Computed values

tetragonal Ga2CuZnSc4 (#123) by SevenNet-0 (machine-learned potential) => Hill-averaged shear modulus GH 15.82 GPa, Young's modulus (Voigt–Reuss–Hill average) 44.62 GPa, stiffness matrix element C11 109.6 GPa, stiffness matrix element C12 61.65 GPa, stiffness matrix element C13 76.82 GPa, stiffness matrix element C33 93.85 GPa
monoclinic C4F12O5Sb2 (#15), at 1 GPa by HSE06+D3(BJ) (remark: without LO-TO splitting) => highest optical phonon frequency at Γ 1714 1/cm
tetragonal Cu2PdFe (#119) by hybrid DFT (HSE06) => magnetic moment per atom 0.87 Bohr magnetons per atom
hexagonal SnGa5Ba5 (#187), +1.2% biaxial strain in the (0001) plane by r2SCAN+D3(BJ) => atomic volume 31.0 Å³ per atom